DFT results

r2SCAN+rVV10 with HSE06 band edges predicts that a film of monoclinic ZrO2 (110) on CaAl4O7 (110) has a valence band offset of the film with respect to the substrate of 0.544 eV and a conduction band offset of the film with respect to the substrate of -0.134 eV.